{"formula": "In0.6875Ga0.3125As/MgSe on InP(110)", "xc": "HSE06 + spin-orbit coupling", "remark": "this method failed a lab check: barrier for electrons", "CBO (MgSe relative to In0.6875Ga0.3125As) [eV]": 1.104}
{"formula": "amorphous Y2O3/4H-SiC", "xc": "r2SCAN", "remark": "a learned potential made the glass", "density ρ of the insulating film [g/cm³]": 4.997, "ion-clamped dielectric constant of the insulator": 3.810}
{"formula": "P4/mbm Mo3B2(100)/P-3m1 Mg3Nb6O11(01-12) stack", "xc": "r2SCAN+rVV10", "shortest interfacial contact distance [Å]": 1.94, "interface dipole potential step ΔV [eV]": 1.22}
{"formula": "P6/mmm SrAg5(10-10)/R-3m MgCN2(11-20) stack", "xc": "r2SCAN+rVV10", "shortest interfacial contact distance [Å]": 2.60, "interface dipole potential step ΔV [eV]": 0.31}
{"formula": "Pca21 ZrO2(110)/Pm-3m RuAl(110) stack", "xc": "r2SCAN+rVV10", "remark": "this method missed its lab check", "film's through-thickness static dielectric constant κ": 24.3}
{"formula": "MoPt2Si3 on Ge(001)", "xc": "r2SCAN", "interfacial energy σ [J/m²]": 0.70}
{"formula": "I4/mmm Gd2BiO2(001)/Pnma SrCaGe(001) stack", "xc": "r2SCAN+rVV10", "shortest interfacial contact distance [Å]": 2.73, "interface dipole potential step ΔV [eV]": 2.18}
{"formula": "P63mc InN(10-10)/R-3m NiCl2(0001) heterojunction", "xc": "r2SCAN+rVV10 with HSE06 band edges", "VBO (InN relative to NiCl2) [eV]": 2.26, "CBO (InN relative to NiCl2) [eV]": -1.29}